First-principles data

| formula | system | method | remark | result |
|---|---|---|---|---|
| gas-phase reaction WCl5(NH3) → WCl5 + NH3 | - | a collision-limit estimate on ωB97M(2)//PBE0-D3(BJ) | not checked against measurements; spin-orbit coupling is treated only roughly | log10 of the upper limit to the high-pressure-limit rate constant (s⁻¹) at 200 °C 4.6; log10 of the upper limit to the high-pressure-limit rate constant (s⁻¹) at 300 °C 6.9; log10 of the upper limit to the high-pressure-limit rate constant (s⁻¹) at 400 °C 8.4 |
| aluminum nitride | complex formed by N-site S and Al-site Ti, charge +1, spin 1/2, about Cs symmetry, nucleus: Al with 3 N at 1.85 to 1.86 Å and 1 S at 2.21 Å, 3.79 Å from the atom with the most spin, mean of 2 alike | HSE06 | the isotropic part lacks core polarization | ²⁷Al isotropic hyperfine coupling constant 8.81 MHz; ²⁷Al anisotropic hyperfine constant b (A∥ = a + 2b) 1.25 MHz |
| CH3CH2OH* → CH2CH2OH* + H* on EtCp-precovered Mo(110) (2.3 EtCp/nm²) | supercell area of 1.75 nm² | r2SCAN+rVV10//rev-vdW-DF2 | the same calculation in rev-vdW-DF2 missed its lab check on clean surfaces' barriers; it binds differently on the clean surface; the clean surface's cell may differ in width | ΔΔE_TS (covered − clean, each vs. gas phase) 0.61 eV |
| hydroxylated α-Al2O3(0001), with 15.3 bridging OH per nm² | band of the antisymmetric Al-C stretch of CH3 bonded to Al (one mode per cell) at the reacting site after the step O-SiMe3* + AlMe3 → O-AlMe2* + SiMe4 (earlier: SiMe3(NMe2) binds at O-H and loses NMe2 as HNMe2), 1.4 nm² cell | rev-vdW-DF2 | the product may have lower forms | average bond length for the stretching mode 2.007 Å |